Relaxed structures from a DFT study of N2O adsorbed on bare In0.5Ga0.5As(110)

They can include metastable forms and reference structures, such as a clean host or a free molecule. Learned potentials proposed many of the starting structures, and made any amorphous part.

A slab (As30Ga15In15N2O), relaxed in r2SCAN+rVV10 with the first 24 atoms held:
63
Lattice="10.1604 0 0 -0.0606 14.3474 0 0 0 26" pbc="T T F"
As 9.29 2.441 5
As 2.495 7.223 5.001
As 5.863 12.005 5.002
As 2.868 0.101 5.187
As 6.235 4.884 5.186
As 9.6 9.665 5.185
In 0.324 0.246 5.726
In 3.692 5.027 5.726
In 7.057 9.808 5.729
Ga 7.025 2.679 5.833
Ga 0.23 7.46 5.834
Ga 3.598 12.243 5.835
As 5.894 1.146 7.337
In 0.028 3.471 7.277
As 9.26 5.927 7.338
In 3.393 8.253 7.279
As 2.467 10.711 7.339
In 6.761 13.036 7.279
Ga 3.418 1.101 7.382
Ga 6.785 5.884 7.382
Ga -0.008 10.668 7.379
As 2.648 3.445 7.492
As 6.013 8.226 7.495
As 9.381 13.01 7.493
As 5.929 4.764 9.436
As 9.292 9.553 9.435
As 2.5 14.335 9.441
In 6.846 2.304 9.489
As 9.472 2.271 9.531
Ga 3.445 4.688 9.485
In 0.052 7.096 9.482
As 2.677 7.052 9.534
Ga 6.808 9.474 9.484
As 6.043 11.839 9.535
In 3.418 11.877 9.485
Ga 0.015 14.253 9.488
As 2.542 3.52 11.477
As 5.901 8.3 11.472
As 9.272 13.094 11.483
As 6.075 1.021 11.644
Ga 0.078 3.462 11.577
As 9.44 5.805 11.627
Ga 3.436 8.238 11.589
As 2.637 10.58 11.626
Ga 6.807 13.023 11.59
In 3.448 1.061 11.703
In 6.814 5.845 11.691
In 0.011 10.635 11.692
Ga 7.133 2.612 13.146
Ga 0.334 7.385 13.135
Ga 3.683 12.162 13.135
In 3.67 5.042 13.244
In 7.04 9.809 13.239
In 0.293 0.245 13.278
As 9.485 2.619 13.766
As 2.678 7.387 13.784
As 6.027 12.144 13.769
As 6.141 4.663 13.972
As 9.508 9.438 13.97
As 2.715 14.216 13.976
O 8.913 13.631 15.412
N 7.99 14.324 15.687
N 7.179 0.642 15.928

A slab (As30Ga15In15N2O), relaxed in r2SCAN+rVV10 with the first 24 atoms held:
63
Lattice="10.1604 0 0 -0.0606 14.3474 0 0 0 26" pbc="T T F"
As 9.29 2.441 5
As 2.495 7.223 5.001
As 5.863 12.005 5.002
As 2.868 0.101 5.187
As 6.235 4.884 5.186
As 9.6 9.665 5.185
In 0.324 0.246 5.726
In 3.692 5.027 5.726
In 7.057 9.808 5.729
Ga 7.025 2.679 5.833
Ga 0.23 7.46 5.834
Ga 3.598 12.243 5.835
As 5.894 1.146 7.337
In 0.028 3.471 7.277
As 9.26 5.927 7.338
In 3.393 8.253 7.279
As 2.467 10.711 7.339
In 6.761 13.036 7.279
Ga 3.418 1.101 7.382
Ga 6.785 5.884 7.382
Ga -0.008 10.668 7.379
As 2.648 3.445 7.492
As 6.013 8.226 7.495
As 9.381 13.01 7.493
As 5.929 4.763 9.436
As 9.291 9.554 9.435
As 2.5 14.335 9.442
In 6.847 2.303 9.489
As 9.472 2.27 9.53
Ga 3.446 4.687 9.484
In 0.052 7.098 9.481
As 2.677 7.052 9.533
Ga 6.807 9.473 9.484
As 6.044 11.839 9.536
In 3.418 11.877 9.485
Ga 0.014 14.252 9.49
As 2.543 3.519 11.476
As 5.9 8.297 11.471
As 9.272 13.095 11.488
As 6.078 1.021 11.644
Ga 0.078 3.465 11.573
As 9.44 5.806 11.624
Ga 3.436 8.236 11.588
As 2.634 10.578 11.624
Ga 6.806 13.022 11.592
In 3.451 1.061 11.701
In 6.814 5.843 11.691
In 0.009 10.635 11.693
Ga 0.335 7.384 13.135
Ga 3.68 12.158 13.132
Ga 7.136 2.608 13.152
In 3.671 5.04 13.243
In 7.04 9.805 13.238
In 0.302 0.246 13.282
As 9.491 2.623 13.761
As 2.678 7.386 13.784
As 6.022 12.137 13.767
As 6.142 4.661 13.973
As 9.508 9.436 13.97
As 2.722 14.215 13.976
N 8.822 13.742 15.462
N 7.96 0.022 15.626
O 7.006 0.69 15.767

A slab (As30Ga15In15N2O), relaxed in r2SCAN+rVV10 with the first 24 atoms held:
63
Lattice="10.1604 0 0 -0.0606 14.3474 0 0 0 26" pbc="T T F"
As 9.29 2.441 5
As 2.495 7.223 5.001
As 5.863 12.005 5.002
As 2.868 0.101 5.187
As 6.235 4.884 5.186
As 9.6 9.665 5.185
In 0.324 0.246 5.726
In 3.692 5.027 5.726
In 7.057 9.808 5.729
Ga 7.025 2.679 5.833
Ga 0.23 7.46 5.834
Ga 3.598 12.243 5.835
As 5.894 1.146 7.337
In 0.028 3.471 7.277
As 9.26 5.927 7.338
In 3.393 8.253 7.279
As 2.467 10.711 7.339
In 6.761 13.036 7.279
Ga 3.418 1.101 7.382
Ga 6.785 5.884 7.382
Ga -0.008 10.668 7.379
As 2.648 3.445 7.492
As 6.013 8.226 7.495
As 9.381 13.01 7.493
As 5.924 4.771 9.437
As 9.294 9.553 9.439
As 2.502 14.328 9.436
In 6.846 2.315 9.48
As 9.472 2.27 9.532
Ga 3.44 4.691 9.483
In 0.051 7.094 9.484
As 2.677 7.056 9.536
Ga 6.808 9.469 9.491
As 6.044 11.835 9.531
In 3.42 11.869 9.491
Ga 0.019 14.252 9.485
As 2.534 3.515 11.47
As 5.905 8.313 11.489
As 9.276 13.084 11.476
As 6.074 1.024 11.624
Ga 0.069 3.454 11.587
As 9.427 5.796 11.623
Ga 3.44 8.239 11.592
As 2.65 10.586 11.645
Ga 6.812 13.03 11.574
In 3.448 1.061 11.691
In 6.803 5.853 11.694
In 0.023 10.626 11.7
Ga 7.129 2.602 13.135
Ga 0.313 7.376 13.131
In 0.305 0.258 13.243
In 3.673 5.022 13.237
Ga 3.708 12.174 13.152
In 7.035 9.812 13.283
As 9.472 2.604 13.783
As 2.655 7.354 13.767
As 6.063 12.189 13.762
As 6.141 4.653 13.971
As 9.516 9.433 13.975
As 2.715 14.227 13.973
N 5.455 8.958 15.459
N 4.532 9.585 15.625
O 3.578 10.253 15.77
